First-principles data

crystal & space group & system & functional & result \\
\hline
Li6PbCd2O6 & R-3 & - & r2SCAN & mass density 5.84 g/cc; formation energy ΔEcp relative to the most competing phases 71 meV atom⁻¹; cohesive energy per atom 3.72 eV per atom \\
BaB3N4H & Pnma & - & r2SCAN & net spin moment 0.0 μ_B/atom \\
CaWN2 & P21/m & - & r2SCAN & mean atomic volume 12 Å³/atom \\
Sc2TeSe2 & R-3m & - & r²SCAN+rVV10 & mass density 4.73 g/cc; formation energy ΔEcp relative to the most competing phases 82 meV atom⁻¹; cohesive energy per atom 4.98 eV per atom \\
Hf6Ta3Sn4C6 & P-3m1 & - & LDA & ΔEf -0.8 eV per atom \\
Ni26Pt6Ge30BAs & Pm & - & r2SCAN & ΔEf -0.3 eV per atom \\
LiSrCaAlO4 & P21 & - & r²SCAN+rVV10 & mean atomic volume 13 Å³/atom \\
Mg4BeGa4 & C2/m & (110) slab & r2SCAN & work function 3.6 eV \\
ZrZn3 & Pm-3m & (111) slab & r2SCAN & surface energy γ 1.5 J/m^2 \\
Ba2Si & Fm-3m & - & HSE06 & mean atomic volume 43 Å³/atom \\
CsTbTeI2 & Pnma & - & r²SCAN+rVV10 & ΔEf -1.7 eV per atom \\
Ti12O25 & C2/m & - & r2SCAN & mass density 3.76 g/cc; formation energy ΔEcp relative to the most competing phases 18 meV atom⁻¹; cohesive energy per atom 6.66 eV per atom \\
K3BiO & Cm & - & HSE06 & theoretical smallest direct gap 1.25 eV \\
Lu7InNb8O31 & P1 & - & r2SCAN & mass density 7.52 g/cc; cohesive energy per atom 6.92 eV per atom \\
Mg8PtCd7Sn16P32 & P-4 & - & HSEsol & ΔEf -0.2 eV per atom \\
Na2Mo2O7 & Cmce & - & r2SCAN & mean atomic volume 14 Å³/atom \\